{"compound": "Mg3YSc3", "space_group": "P63/m", "system": "(0001) surface, 7.8 Å film", "method": "HSE03", "density of states within about 0.2 eV of the Fermi energy [states/eV per atom]": 1.481}
{"compound": "ZrNiSi2(100) surface", "space_group": "Cmcm", "system": "9.2 Å film", "method": "HISS", "density of states within about 0.2 eV of the Fermi energy [states/eV per atom]": 0.360}
{"compound": "TiAl", "space_group": "R-3m", "method": "r2SCAN+D3(BJ)-ATM", "density of states within about 0.2 eV of the Fermi energy [states/eV per atom]": 1.047, "avg. Fermi velocity v_F [10⁵ m/s]": 3.250}
{"compound": "FrRhF6", "space_group": "R-3", "system": "(11-20) surface, 4.0 Å film", "method": "PBEsol", "density of states within about 0.2 eV of the Fermi energy [states/eV per atom]": 0.935, "spin polarization near the Fermi level [%]": -100, "maximum site-projected spin moment [Bohr magnetons]": 1.035}
{"compound": "Pt4Ag", "space_group": "R-3m", "method": "r2SCAN+D3(BJ)-ATM", "density of states within about 0.2 eV of the Fermi energy [states/eV per atom]": 1.264}
{"compound": "Ti4InC2P", "space_group": "P-6m2", "system": "(11-20) surface, 4.7 Å film", "method": "r2SCAN+SOC", "density of states within about 0.2 eV of the Fermi energy [states/eV per atom]": 0.611}
{"compound": "SrPdSi(001) surface", "space_group": "P2_13", "system": "9.7 Å film", "method": "r2SCAN+rVV10", "density of states within about 0.2 eV of the Fermi energy [states/eV per atom]": 0.566}
{"compound": "La2AsSe", "space_group": "I41/amd", "system": "(001) surface, 12.1 Å film", "method": "r2SCAN+SOC", "density of states within about 0.2 eV of the Fermi energy [states/eV per atom]": 0.402}
{"compound": "Ti2InN", "space_group": "R-3m", "system": "(11-20) surface, 7.7 Å film", "method": "LDA", "density of states within about 0.2 eV of the Fermi energy [states/eV per atom]": 0.658}
{"compound": "Pt4B(0001) surface", "space_group": "R-3m", "system": "10.5 Å film", "method": "PBEsol", "density of states within about 0.2 eV of the Fermi energy [states/eV per atom]": 0.717}
{"compound": "MgIrRhAl(110) surface", "space_group": "F-43m", "system": "8.5 Å film", "method": "HSE12s", "remark": "doubtful", "density of states within about 0.2 eV of the Fermi energy [states/eV per atom]": 0.408}
{"compound": "IrCo2AgAl4(11-20) surface", "space_group": "R-3m", "system": "8.4 Å film", "method": "PBEsol", "density of states within about 0.2 eV of the Fermi energy [states/eV per atom]": 0.522}
{"compound": "Nb2W2Mo3(001) surface", "space_group": "C2/m", "system": "14.1 Å film", "method": "r²SCAN", "density of states within about 0.2 eV of the Fermi energy [states/eV per atom]": 0.677}
{"compound": "IrRh2Ni2Al5", "space_group": "R3m", "system": "(11-20) surface, 8.3 Å film", "method": "N12", "density of states within about 0.2 eV of the Fermi energy [states/eV per atom]": 0.449}
{"compound": "La6AgIn5(010) surface", "space_group": "Cmmm", "system": "8.2 Å film", "method": "r²SCAN", "density of states within about 0.2 eV of the Fermi energy [states/eV per atom]": 1.017}
{"compound": "MgZr2Au3", "system": "(101) film, about 12 Å thick ({301} on the underlying tetragonal axes)", "method": "optPBE-vdW", "density of states within about 0.2 eV of the Fermi energy [states/eV per atom]": 0.824}
{"compound": "Rh4PtGa5(110) surface", "space_group": "P4/mmm", "system": "6.2 Å film", "method": "PBEsol", "density of states within about 0.2 eV of the Fermi energy [states/eV per atom]": 0.522}
{"compound": "MgLa2P2(101) surface", "space_group": "P4/mbm", "system": "10.6 Å film", "method": "PBEsol", "density of states within about 0.2 eV of the Fermi energy [states/eV per atom]": 0.438}
{"compound": "Sc3Cu4Si2", "space_group": "P-62m", "system": "(10-10) surface, 5.5 Å film", "method": "PBEsol", "density of states within about 0.2 eV of the Fermi energy [states/eV per atom]": 0.898}
{"compound": "Pd8In", "system": "(110) slab, about 12 Å thick ({100} on the underlying cubic axes), with Ni for the outermost Pd", "method": "r²SCAN", "density of states within about 0.2 eV of the Fermi energy [states/eV per atom]": 0.886, "spin polarization near the Fermi level [%]": -49.21, "maximum site-projected spin moment [Bohr magnetons]": 1.021}
{"compound": "TaCo4Ga3(100) surface", "space_group": "I4/mmm", "system": "4.1 Å film", "method": "r2SCAN+rVV10", "density of states within about 0.2 eV of the Fermi energy [states/eV per atom]": 0.573, "spin polarization near the Fermi level [%]": -64.79, "maximum site-projected spin moment [Bohr magnetons]": 1.398}
{"compound": "Mg2Sc6N", "space_group": "Fm-3m", "method": "HISS", "density of states within about 0.2 eV of the Fermi energy [states/eV per atom]": 0.586}
{"compound": "MgAgSn", "space_group": "F-43m", "method": "LDA", "density of states within about 0.2 eV of the Fermi energy [states/eV per atom]": 0.346, "avg. Fermi velocity v_F [10⁵ m/s]": 10.21}
{"compound": "Sc2CoIn(110) surface", "space_group": "P4/mmm", "system": "6.7 Å film", "method": "r²SCAN", "density of states within about 0.2 eV of the Fermi energy [states/eV per atom]": 0.622, "spin polarization near the Fermi level [%]": 2.64, "maximum site-projected spin moment [Bohr magnetons]": 1.611}
{"compound": "Pd8SbTe2", "system": "(100) slab, about 7 Å thick (on the ordered crystal's own axes), with S for the outermost Te", "method": "optB86b-vdW", "density of states within about 0.2 eV of the Fermi energy [states/eV per atom]": 0.522}
{"compound": "Cs2HgBr(001) surface", "space_group": "Cmcm", "system": "10.3 Å film", "method": "r2SCAN+SOC", "density of states within about 0.2 eV of the Fermi energy [states/eV per atom]": 0.406}
{"compound": "GeSeTe", "space_group": "Pmm2", "system": "sheet, 5 layers", "method": "HSE06+D3(BJ)", "density of states within about 0.2 eV of the Fermi energy [states/eV per atom]": 0.187}
{"compound": "WPtAu(100) surface", "space_group": "P4/nmm", "system": "5.5 Å film", "method": "r²SCAN", "density of states within about 0.2 eV of the Fermi energy [states/eV per atom]": 0.600}
{"compound": "AuCu2Sn4(10-11) surface", "space_group": "R-3m", "system": "11.2 Å film", "method": "r2SCAN+D3(BJ)", "density of states within about 0.2 eV of the Fermi energy [states/eV per atom]": 0.405}
{"compound": "Pd4AgSn", "system": "(100) slab, about 8 Å thick (on the ordered crystal's own axes)", "method": "WC", "density of states within about 0.2 eV of the Fermi energy [states/eV per atom]": 0.485}
{"compound": "Ti4FeZn", "space_group": "P4/mmm", "method": "optB86b-vdW", "density of states within about 0.2 eV of the Fermi energy [states/eV per atom]": 0.684}
{"compound": "Ca2Ni2Ge", "system": "(100) slab, about 9 Å thick (on the ordered crystal's own axes), with Sr for the outermost Ca", "method": "PBEsol", "remark": "doubtful", "density of states within about 0.2 eV of the Fermi energy [states/eV per atom]": 0.615}